crystal & symmetry & functional & specific surface energy [J m⁻²] \\
\hline
cotunnite-type CaH2 (102) surface & - & r²SCAN & 0.59 \\
FeIr5 (151) surface & Cmmm & r²SCAN+rVV10 & 3.20 \\
MoRu7 (10-10) surface & P-6m2 & r²SCAN & 2.99 \\
V2CAs MAX phase (0001) surface & - & r²SCAN & 1.52 \\
Bi3SbS6 (301) surface & P21/m & r²SCAN+rVV10 & 0.38 \\
Fe2NiB (121) surface & Pnma & r²SCAN & 2.53 \\
BaIr2In3 (20-21) surface & P6/mmm & r²SCAN+rVV10 & 0.99 \\
TiFeSi (140) surface & P-62m & r²SCAN & 2.37 \\